Simulation summary

R3m-structured InGaZnO4 with 4.9×10²⁰ Al atoms per cubic centimeter in place of 4% of its Zn atoms, Ga and Zn on separate crystal planes, periodically arranged neutral dopants, cell fixed to the undoped r2SCAN one, spin-orbit interaction omitted by TASK on r2SCAN geometries (remark: not checked against measurements) -> VBM shift upon doping, with host-core alignment -0.031 eV, unfolded spectral weight of the valence band maximum 88 %, proportion of the VBM wavefunction residing on Al 0.0 %, EC(doped) − EC(undoped) with the host cores aligned -0.037 eV, spectral weight retained by the conduction band edge 100 %, Al character of the CBM 0.2 %
aqueous [Cr(C6H5N3)(OH)(H2O)4]²⁺, octahedral, quartet, ligand bound by 1 ring N, protonated at ring N; ligand, in any protonation state: benzotriazole by B3LYP-D4/C-PCM with no outer waters -> Cr–N_ring bond distance 2.047 Å, bond length R(Cr–OH) 1.854 Å, r_min(Cr–O_water) 2.023 Å, Cr–H2O bond length (max) 2.083 Å
initially bare MgO(100), after replacing 2.8 O per nm² by 2 F each, reaction O(surface) + F2(g) → 2 F(surface) + 1/2 O2(g), 1.41 nm² cell by RPBE//r2SCAN+rVV10 (remark: not checked against measurements; a rebuilt layer, which a real surface needn't reach) -> mean ΔE_rxn from zero up to this coverage -4.86 eV
layered hexagonal (held flat) AlN with Li on 4.17% of the cation sites and V on 4.17% of the cation sites, stress-free, one quasi-random Al44Li2V2N48 cell by HSE06 on r2SCAN+rVV10 geometries (remark: not checked against measurements) -> energy relative to the wurtzite phase 162.4 meV per formula unit
Ti_Ta substitutional defect in amorphous Ru37Ta37N26, site average by RPBE on r2SCAN geometries (remark: not checked against measurements; a learned potential made the glass; only 2 sites gave a value) -> substitutional formation energy referenced to bulk Ti and bulk Ta -0.63 eV
amorphous Al2O3 with 7.2 OH groups/nm², surface Al atom (bonded to 3 O, and to 2 F of the adsorbate; 0.9 Å below the adsorbate-free surface's top heavy atom) beside reacted XeF2 (split into Xe (with no bond to the surface) and 2 × F (on Al)), surface coverage 0.90 nm⁻² by PBEsol ΔSCF on r2SCAN+rVV10 geometries (remark: its lab check passed, but had no case like this; one small patch, and a learned potential made the glass; the surface is metastable, as it has a lower form; its calibration, in a metal, may not carry over; other products may be lower) -> Al 2p3/2 XPS peak position on a binding-energy scale zeroed at the adsorbate-free surface's vacuum level and calibrated with one measured line 79.96 eV
rutile GeO2 (space group P42/mnm), Ga on Ge's site, charge -1, no free-carrier scattering, 1e20 defects/cm³, averaged over directions by PBEsol (partly with r2SCAN force constants) + T-matrix and Boltzmann transport (remark: the same calculation in r2SCAN missed its lab check on dopants that give free carriers) -> lattice thermal conductivity at 300 K with defect scattering from the mass difference only 44.9 W m-1 K-1
amorphous InGaZnO_x (In/Ga/Zn molar ratio 1/1/2), Zn atom (neighbours O at 1.95, 1.97, 1.98 and 2.00 Å; nearest metal Zn at 2.64 Å), pristine structure from quench run 6 by DFT (r2SCAN) (remark: not checked against measurements; a learned potential made the glass) -> Zn 1s binding energy shift in the initial-state approximation, relative to the Zn mean in the pristine film -0.32 eV
HiPr-amd adsorbed on Al-terminated θ-CuAl2(001), HiPr-amd: N,N'-diisopropylacetamidine by RPBE//rev-vdW-DF2 (remark: the same calculation in rev-vdW-DF2 missed its lab check) -> adsorption energy E_ads (negative = bound) -0.01 eV, formation energy w.r.t. CH4(g) + NH3(g) + H2(g) 8.24 eV
non-crystalline Al2O3 layer over a non-crystalline InGaZnO4 underlayer, O atom (bonded to 3 Al at 1.79 to 1.82 Å; 4.4 Å from the defect's centre; 0.8 Å into the amorphous Al2O3 from the interface) at an O vacancy (charge 0; 5.1 Å into the amorphous Al2O3 from the interface) in a stack by hybrid DFT (HSE06) (remark: one small model of the interface) -> IAO-derived net atomic charge q(O) in the ground state -0.90 e
a Si dangling bond (backed by three Si) near the interface of HfSiO4 on Si(001), 0.5 Å into the Si from interface 2, the lower (001) face of Si against HfSiO4, total charge 0, reaction: Si-H → bare Si + H in a nearby bond by r2SCAN + harmonic transition-state theory (remark: one path at one site in one model; only H's modes are counted; no tunnelling; the same calculation in HSE06 missed its lab check) -> kH/kD for the forward reaction at 125 °C 1.8, kH/kD for the forward reaction at 400 °C 1.6, kinetic isotope effect on the reverse rate constant, kH/kD, at 125 °C 1.8, kinetic isotope effect on the reverse rate constant, kH/kD, at 400 °C 1.6
zinc-blende GaAs (space group F-43m), Te on As's site by DD-RSH-CAM + a hydrogenic model with r2SCAN's band mass (remark: spin-orbit coupling matters here, and is left out; this method missed its lab check) -> E(+/0) - E_VBM 1.57 eV, E_CBM - E(+/0) 0.00 eV; vs measured: GaAs (F-43m): defect level below the conduction band = 0.006 eV (for Te, donor), defect level below the conduction band = 0.00589 eV (for Te, donor)
copper (space group Fm-3m, No. 225), interstitial O paired with Si substituting for Cu, 108-atom host supercell by RPBE on rescaled r2SCAN geometries (remark: not checked against measurements; only an order of magnitude, with no vibrational entropy) -> common logarithm of the equilibrium pair formation constant at 100 °C (pairs over the product of unbound solutes, each normalised per host atom, at infinite dilution) 11.0, common logarithm of the equilibrium pair formation constant at 400 °C (pairs over the product of unbound solutes, each normalised per host atom, at infinite dilution) 6.5
MoCl2⁺ formation from gas-phase MoCl2I (e⁻ + MoCl2I → MoCl2⁺ + I + 2e⁻) by PBE0-D3(BJ)//ωB97X-D3(BJ) (remark: not checked against measurements) -> 0 K thermochemical threshold energy 11.30 eV
interstitial H atom in the vicinity of the a-Al2O3/a-SiO2 interface, 1.5 Å deep in the amorphous SiO2 measured from interface #2, number of bonds: 1 to O for charge +1 e, 1 to Al for charge -1 e by hybrid DFT (HSE06) (remark: one site in one model; the H stays a proton, with its electrons on the stack's own atoms; this method missed its lab check) -> effective electron correlation energy, U_eff, of the defect in charge state 0 -2.59 eV
Ni2Si2Y (space group I4/mmm, No. 139) by DFT (r2SCAN) (remark: not checked against measurements) -> Ni-p fraction of the projected DOS at the Fermi energy 2 %, Ni-d fraction of the projected DOS at the Fermi energy 48 %
NH on hydroxylated α-cristobalite SiO2(101) with 4.9 Q3 silanols per nm², undissociated, 0.61 molecules/nm² by r2SCAN+rVV10 (remark: at best metastable, as a reacted form is lower in r2SCAN+rVV10) -> d_min(H···N) for O-H···N hydrogen bonds donated by the surface 1.85 Å, largest adsorption-induced change in N-H bond length -0.002 Å
elementary step HCOOH* + Cl* → HCOO* + HCl* on Ir(111) by rev-vdW-DF2 -> r(O···H) of the scissile bond in the transition structure 1.24 Å, d(H–Cl) at the transition state for the incipient bond 1.54 Å, TS imaginary mode frequency with a frozen slab (absolute value) 499 1/cm, net adsorbate charge at the transition state from Bader analysis -0.43 e, ZPE correction to the forward barrier -0.13 eV
one Cu atom on a free-standing octahedral (1T) SnS2 monolayer missing one S atom from its upper face by rev-vdW-DF2 on r2SCAN+rVV10 geometries (remark: the same calculation in r2SCAN+rVV10 missed its lab check) -> E_sheet + E_free atom − E_sheet+atom at the most stable site 3.63 eV, penetration transition-state energy vs. free atom -1.68 eV, ΔE at the most stable site, relative to an adatom on the defect-free sheet -0.77 eV, energy at the top of the pass-through path measured from the adatom state on the pristine monolayer 1.17 eV
amorphous InGaZnO4, O atom (bonded to 1 In, 1 Ga and 1 Zn; 3.82 Å from the defect) at interstitial H (charge -1; as H on metal; nearest metals Ga at 1.6 Å, Ga at 2.1 Å, Zn at 3.3 Å, In at 3.3 Å and Ga at 3.3 Å) by HSE06 on r2SCAN geometries (remark: such values missed their lab check; a learned potential made the glass; usually not the lowest form at this charge) -> electric quadrupole coupling constant C_Q of the O-17 nucleus 3.71 MHz
single Ti self-adatom on Ti(0001) under 1.5% biaxial compression by DFT (PBEsol) -> shortest distance to an Ti atom at the transition state of the lowest-barrier hop 2.53 Å, adatom z coordinate at the saddle point of the easiest hop, with the clean surface's topmost atom at z = 0 1.85 Å, absolute value of the Hirshfeld-projected spin moment on the adatom, easiest-hop TS 1.04 μ_B
BH3 on Mo(110) with 2.9 preadsorbed (CH3)3CN per nm², 1.75 nm² surface supercell by rev-vdW-DF2 -> net Bader charge of the adsorbate -0.75 e, work function change upon adsorption, ΔΦ 0.02 eV, maximum harmonic vibrational wavenumber of the adsorbate 2123 1/cm
amorphous indium-zinc oxide (1:2 In:Zn), O atom (neighbours Zn at 1.91 Å (which has 4 O), Zn at 1.95 Å (3 O), Zn at 1.98 Å (4 O), In at 2.15 Å (6 O); 2.37 Å from the defect) at an O vacancy holding one H (charge -1; as H on metal; the missing O was bonded to 2 In and 2 Zn; nearest metals Zn at 1.9 Å, Zn at 2.0 Å, In at 2.2 Å, In at 2.4 Å and Zn at 3.3 Å) by r2SCAN ΔSCF (remark: not checked against measurements; a learned potential made the glass; it may ionize in a larger cell; metals trap two of the electrons, and in HSE06 such forms are almost never as stable as charge +1; without the cell's charged background, about 0.2 eV higher per unit of positive charge) -> O 1s BE shift vs. mean O BE of the defect-free film 0.36 eV
(0001) surface of β-Si3N4 with 6.0 NH2 nm⁻² and 6.0 NH nm⁻², etch step (*N)2SiF2 + H2(g) → (*N)SiHF2 + *NH (H2 breaking the Si-N back bond; once the site has reacted with 1 HF; the site also has a dative bond to *NH2), surface unit cell of 1.50 nm² by transition-state theory on HSE06-D3(BJ)//r2SCAN+rVV10 (remark: r2SCAN+rVV10 missed its lab check on barriers) -> log10(rate/s⁻¹) per free site, from the gas at 1 Torr and 25 °C -24.9, log10(rate/s⁻¹) per free site, from the gas at 1 Torr and 250 °C -12.7, log10(rate/s⁻¹) per free site, from the gas at 1 Torr and 600 °C -6.3